Computed values

nickel in #225, {100}-microfaceted close-packed step (A step) on the (111) surface, vicinal (112), 5.7 Å terraces, step height 1 ML, no reconstruction, Ni site with CN = 7 for r_cut = 2.94 Å
functional: DFT-PBEsol
outward displacement from the bulk position normal to the vicinal surface: -0.12 Å
average bond length change relative to bulk: -1.9 %
occupied d-band center relative to the Fermi level: -1.67 eV
magnetic moment on the atom: 0.74 Bohr magnetons

amorphous Ga-Zn oxide (Ga:Zn = 1:1), Ga atom (bonded to 4 O at 1.84 to 1.92 Å), defect-free, quenched sample 4
functional: HSE06 on r2SCAN geometries
remark: such values missed their lab check; a learned potential made the glass
quadrupole interaction constant C_Q of the ⁷¹Ga nucleus: 15.6 MHz

a-Ga-Zn-O (cation ratio Ga:Zn = 1:2), O atom (bonded to 1 Ga and 3 Zn; 3.47 Å from the defect) at an O vacancy (charge +2; the missing O was bonded to 1 Ga and 3 Zn; nearest metals Zn at 2.1 Å, Ga at 2.3 Å, Zn at 2.5 Å, Zn at 2.7 Å and Zn at 2.9 Å)
functional: HSE06 on r2SCAN geometries
remark: such values missed their lab check; a learned potential made the glass; includes a lasting rearrangement of the glass
C_Q(¹⁷O): 3.30 MHz

initially bare Si0.5Ge0.5(100), with buckled dimers (p(2×2)), after adsorbing 6.5 Cl per nm², reaction Cl(g) → Cl(surface), 1.23 nm² cell
functional: RPBE//r2SCAN+rVV10
remark: r2SCAN+rVV10 missed its lab check on metals; one random arrangement of the alloy
cumulative average reaction energy up to this coverage, starting from zero: -3.31 eV

a-In-Ga-O (cation ratio In:Ga = 1:2), O atom (neighbours Ga at 1.76 Å (which has 4 O), Ga at 1.77 Å (4 O)), no defects, quench #7, broadening = 1 eV, energy calibrated to expt. ZnO peak
functional: r2SCAN with half a core hole
remark: not checked against measurements; a learned potential made the glass
O K-edge XANES peak height (absolute cross section, peak 1 of 3): 1.04 Mb
absolute height of the 2nd of 3 peaks in the oxygen K-edge absorption spectrum: 1.08 Mb
peak absorption cross section σ_peak at the oxygen K edge (3rd peak out of 3): 0.46 Mb

(-111) surface of monoclinic HfO₂, originally clean, then F-substituted (O replaced by 2 F, 10.7 per nm²), recoil ejection of HfF5 from the surface, kick along the outward normal to the group HfF5 as a whole with ligands that it shared with its neighbours, which has 2 Hf-F and 3 F-Hf bonds to the surface and whose Hf lies 1.89 Å below the highest atom, 1.31 nm² cell at 0 K, one trajectory after a recoil of 8.789 eV, the departing fragment being the kicked atoms with any ligands that hung on them, less any that have broken away
functional: r2SCAN molecular dynamics
remark: may be off, as the trajectory didn't conserve energy well
height of the departing fragment above its starting position at 318 fs: 3.51 Å
height of the departing fragment above its starting position at 383.99 fs: 4.25 Å
height of the departing fragment above its starting position at 416.76 fs: 4.52 Å

Si–Si bond oxidation in SiH(SiH₃)₂-SiH₃ (Si cluster model) by aqueous HO₂⁻, microsolvated by 2 additional H2O, c(etchant) = 1 mol/L, oxidation in multiple steps
functional: ωB97M-V/SMD//B3LYP-D4
remark: this method missed its lab check
ΔG‡ at 25 °C (maximum rise in G from the reactants or any prior minimum): 55.3 kJ/mol
base-10 logarithm of the per-bond Eyring rate in s⁻¹ at 25 °C and an etchant concentration of 1 mol L⁻¹: 3.1
common logarithm of the per-bond second-order rate constant k_2 in L mol⁻¹ s⁻¹ (Eyring theory, 25 °C, infinite dilution): 3.1

amorphous In-Ga-Zn oxide (In:Ga:Zn = 2:3:1), Ga atom (neighbours O at 1.81, 1.81, 1.84 and 1.86 Å; nearest metal Ga at 3.16 Å), defect-free, quenched sample 6
functional: DFT-r2SCAN
remark: not checked against measurements; a learned potential made the glass
initial-state ΔBE(Ga 1s) vs. the Ga mean in the defect-free film: 0.08 eV

a-In-Zn-O (cation ratio In:Zn = 1:2), Zn atom (bonded to 4 O; 2.98 Å from the defect) at an O vacancy with two H 4.3 Å away (charge 0; as two H on metals; the missing O was bonded to 4 In; the metals nearest to the vacant site are In at 2.2 Å, In at 2.7 Å, In at 2.7 Å, In at 2.9 Å and Zn at 3.0 Å)
functional: LAK on r2SCAN geometries
remark: such values missed their lab check; a learned potential made the glass; includes a lasting rearrangement of the glass
C_Q(⁶⁷Zn): 18.8 MHz

aqueous reaction Hf(OSiH₃)₂(OH)-OSiH₃ + HCl (Hf–O cleavage, Hf silicate cluster model), microsolvated by 3 additional H2O, c(preassociated etchant) = 1 mol/L, entering ligand first adds to the metal center
functional: ωB97M-V/SMD//B3LYP-D4
remark: this method missed its lab check; includes the metal's uptake of water; the metal may hold too few waters; forms with a further bridge, which can be much lower, were left out
electronic energy of the exit-channel complex relative to the separated-reactant asymptote: -123.8 kJ/mol

a free-standing (001) film of 6 cation layers cut from θ (C2/m) Al2O3, indexed on a 11.8 × 2.9 × 5.6 Å cell, 2×1 cell, with 2 HCl taken up on each face per 34 Å² cell
functional: one-shot HSE06 on r2SCAN+rVV10 orbitals and geometries
remark: not checked against measurements
adsorption energy per HCl relative to the bare film (negative if favorable): -2.002 eV

reaction TaCp2* → Ta(Cp)* + (Cp)* on N-terminated ε-TaN(10-11)
functional: harmonic transition-state theory on optB88-vdW//rev-vdW-DF2
remark: the same calculation in rev-vdW-DF2 missed its lab check on barriers; only an estimate, as no saddle converged
decadic logarithm of the forward rate coefficient in s⁻¹ at 200 °C: 3.8
decadic logarithm of the forward rate coefficient in s⁻¹ at 300 °C: 5.4
decadic logarithm of the forward rate coefficient in s⁻¹ at 400 °C: 6.6
log10 of the reverse rate constant in s⁻¹ at 300 °C, per site at unit coverages: 1.8

fifth transition state in the aqueous cleavage of the Si-O bond of SiF3-OHf(OH)3 (a cluster model of a silicate of Hf) by water, 3 further explicit waters, in pure water, associative path; at this point: Si-O breaks
functional: B3LYP-D4/C-PCM
Si–O(leaving group) distance: 2.859 Å
modulus of the imaginary frequency ω_i: 37 cm-1

fluorinated wurtzite ZnO(10-10) (F coverage 11.9 nm⁻²), surface Zn atom (bonded to O and 2 F, and to O of the adsorbate; 0.9 Å below the adsorbate-free surface's top heavy atom) beside intact adsorbed MeOH, surface coverage 0.75 nm⁻²
functional: HSE06 ΔSCF on r2SCAN+rVV10 geometries
remark: its lab check passed, but had no case like this; the surface is metastable, as it has a lower form; its calibration, in a metal, may not carry over
BE(Zn 2p3/2) relative to E_vac of the surface prior to adsorption (single-line experimental calibration): 1028.10 eV

lone W adatom on two epitaxial Pd monolayers strained to the in-plane lattice of the underlying Ru(0001)
functional: transition-state theory on RPBE
remark: not checked against measurements; the added element's arrangement is assumed; the prefactor is assumed, and may be tenfold off
jump rate per path along the easiest diffusion direction at 25 °C: 6.3e+09 s⁻¹
jump rate per path along the easiest diffusion direction at 100 °C: 3.2e+10 s⁻¹
jump rate per path along the easiest diffusion direction at 250 °C: 2.1e+11 s⁻¹
jump rate per path along the easiest diffusion direction at 400 °C: 6.6e+11 s⁻¹

amorphous In-Ga-Zn oxide (In:Ga:Zn = 1:1:2), O atom (bonded to 3 In and 1 Zn; 3.97 Å from the defect) at interstitial H (charge -1; as H on metal; nearest metals Ga at 1.7 Å, In at 1.9 Å, Zn at 2.8 Å, Zn at 2.9 Å and Zn at 3.2 Å)
functional: HSE06 on r2SCAN geometries
remark: such values missed their lab check; a learned potential made the glass; usually not the lowest form at this charge
C_Q(¹⁷O): -1.93 MHz

antiparallel bilayer of CdI2-type ZnI2 in AbC CbA stacking, stacking written from the bottom layer up, anion sites capitalized
functional: rev-vdW-DF2
remark: not checked against measurements; sensitive to the choice of valence shells
relative stacking energy (AbC AcB set to zero): 71.90 meV per unit cell
interlayer distance between facing atomic planes: 4.165 Å

aqueous-phase reaction between NH₂OH and GeH₂(OH)(SiH₃) forming GeH₂(OH)(ONH₂) and SiH₄, non-ionized species at 1 mol·L⁻¹ in pure water, solvent not modeled explicitly
functional: r2SCAN-D4/SMD//B3LYP-D4
remark: checked against only a few measurements
Gibbs free energy of reaction at 25 °C: -25.4 kJ/mol

amorphous In-Ga oxide (In:Ga = 1:5), O atom (bonded to 3 Ga; 3.78 Å from the defect) at interstitial H (charge -1; as a hydroxyl; nearest metals Ga at 2.4 Å, Ga at 2.5 Å, Ga at 2.5 Å, Ga at 2.7 Å and Ga at 2.8 Å)
functional: DFT-r2SCAN
remark: not checked against measurements; a learned potential made the glass; metals trap two of the electrons, and in HSE06 such forms are almost never as stable as charge +1; without the cell's charged background, about 0.2 eV higher per unit of positive charge; with the core hole its sign may differ
initial-state ΔBE(O 1s) vs. the O mean in the defect-free film: 0.97 eV
O 1s binding energy shift without final-state effects, relative to the same atom in the absence of the defect: -0.04 eV

vanadium aluminum carbide in #194, cleavage fracture on (0001) planes, MAX phase, cleaved between atomic planes 2.15 Å apart, V-terminated on one side and Al-terminated on the other
functional: DFT-r2SCAN
broken-bond density: 41.6 per nm²
longitudinal modulus along the plane normal: 348 GPa

F-43m GaP containing 7.7×10²⁰ cm⁻³ of Sn_Ga defects (3.12% of Ga sites), neutral dopants in a periodic supercell, undoped r2SCAN lattice parameters, without SOC
functional: LAK on r2SCAN geometries
remark: not checked against measurements; the sampled k-points may miss some valleys
Fermi level relative to the conduction band minimum: 0.203 eV

single Co adatom on single-layer WS₂ with its in-plane lattice constant expanded by 3% in both directions
functional: r2SCAN+rVV10
adatom–S bond length (shortest) at the most stable site: 2.12 Å
adatom z coordinate at its ground-state site, with the clean surface's topmost atom at z = 0: 0.95 Å
q_Bader at the most stable adsorption site: 0.50 e
unsigned Hirshfeld spin moment of the adatom in its ground-state adsorption site: 1.17 Bohr magnetons

splitting of surface-bound NH into hydrogen and nitrogen adatoms on the (211) face of rhodium already carrying 9.4 NH per square nanometer, surface cell area 1.07 nm²
functional: RPBE//rev-vdW-DF2
remark: the layer rearranges into a higher form than its reference, and a lower one may exist
transition-state energy relative to the separately adsorbed products: 0.66 eV

(Y, Ta):Hf₀.₅Zr₀.₅O₂, antipolar orthorhombic Pbca, Y/(all cations) = 6.25%, Ta/(all cations) = 6.25%, epitaxial constraint: polar phase (001), biaxial strain +2%, orientation of lowest energy for this phase, 1 SQS, Hf₁₄Zr₁₄Y₂Ta₂O₆₄
functional: DFT-PBEsol
remark: not checked against measurements
shortest axis of the pseudocubic unit cell: 4.936 Å
intermediate pseudocubic lattice constant: 5.145 Å
longest edge of the pseudocubic cell: 5.352 Å